DFT results

AsSb₅ (Cm, #8) by r²SCAN+D3(BJ) → mean distance from Sb to its 3 nearest neighbours 2.832 Å